First-principles data

Within DFT (r2SCAN), Sr₃Mg₇Ga₄ (space group C2/m, no. 12) is found to have a Sr 4d partial density of states at the Fermi level per eV per Sr atom of 0.63, a Ga 4s partial density of states at the Fermi level per eV per Ga atom of 0.023 and a Ga 4p partial density of states at the Fermi level per eV per Ga atom of 0.74. SrAgSb (space group P6₃/mmc, no. 194) was studied in r2SCAN+rVV10 shifted to the HSE06 gap, where its n_∞ equals 3.49, its electronic dielectric constant equals 12.2, its n at 589 nm equals 4.45, its long-wavelength refractive-index anisotropy equals 0.534, its birefringence at a wavelength of 589 nm equals 0.230 and its direct absorption onset at α = 1 μm⁻¹ equals 1.02 eV. Within DFT (r2SCAN), Y₃Zn₂In₂ (space group C2/m, no. 12) is found to have a reflectivity (450 nm) of 36 %, a reflectivity (550 nm) of 43 %, a reflectivity (633 nm) of 53 % and a reflectivity (650 nm) of 54 %. Zr₃SnC (space group Cmcm, no. 63) was studied in DFT (r2SCAN), where its reflectivity (450 nm) equals 46 %, its reflectivity (550 nm) equals 43 %, its reflectivity (633 nm) equals 46 % and its reflectivity (650 nm) equals 47 %.